compound; case; theory; remark; Rh 3d5/2 core-electron binding energy (CEBE) from EF on a scale anchored to one measured line [eV]; XPS chemical shift of Rh 3d5/2 from the substrate component [eV]
bare (111)-oriented rhodium surface; "surface Rh atom (bonded to 9 Rh, and to C and Mo of the adsorbate; 0.2 Å above the adsorbate-free surface's top heavy atom; one of 4 alike) beside reacted Mo(CO)6 (split into C4MoO4 (on Rh) and 2 × CO (on Rh)), coverage 1.01 per nm²"; PBEsol ΔSCF on r2SCAN+rVV10 geometries; "its lab check passed, but had no case like this; other products may be lower"; 306.90; -0.32